According to DD-PBE0 on HSE06 geometries, a Si dopant on a N site in 2H-AlN (charge +1, spin 1, about Cs symmetry, nucleus: N with 4 Al at 1.86 to 1.89 Å, 3.05 Å from the atom with the most spin) (remark: the sign means little, as η is near 1) has an e²Qq/h (¹⁴N) of 0.44 MHz.

According to r²SCAN on HSE06 geometries, a B dopant on a Si site next to a C dopant on a Si site in beta-N<sub>4</sub>Si<sub>3</sub> (charge +1, spin 1, about Cs symmetry, nucleus: N with 1 B at 1.61 Å and 1 Si at 1.81 Å, with the most spin) has an e²Qq/h (¹⁴N) of -2.89 MHz and a Voronoi spin population of the atom of 1.478 electrons.

According to r²SCAN on HSE06 geometries, Fe on Ga's site next to interstitial H in wurtzite GaN (P63mc) (charge +1, spin 5/2, about C3v symmetry, nucleus: N with 4 Ga at 2.01 to 2.08 Å and 1 Fe at 2.21 Å, 2.21 Å from the atom with the most spin) has an e²Qq/h (¹⁴N) of 0.77 MHz and a Voronoi spin population of the atom of 0.149 electrons.